Li5Fe3O2F10 (space group #1) by r²SCAN+U → formation enthalpy -2.7 eV atom⁻¹
In4GaBr5 (space group I4/m) by r²SCAN+rVV10 → formation enthalpy -0.6 eV atom⁻¹
Sc-Pd-Zn compound Sc4Pd2Zn5 (space group #10) by r2SCAN → formation enthalpy -0.5 eV atom⁻¹
silver manganese vanadium chloride AgMnVCl6 (space group #163) by r²SCAN+U → formation enthalpy -1.3 eV atom⁻¹
yttrium platinum telluride Y5PtTe4 (space group #139) by r²SCAN+rVV10 → formation enthalpy -1.5 eV atom⁻¹
scandium chromium vanadium oxide Sc2CrVO6 (space group #146) by r²SCAN+U → formation enthalpy -3.2 eV atom⁻¹
cubic KSF (space group #225) by r2SCAN → formation enthalpy -3.4 eV atom⁻¹ [experiment: formation enthalpy = -2956 kJ/mol (298 K)]
FeW(PO4)2 (space group #11) by r²SCAN+U → formation enthalpy -2.2 eV atom⁻¹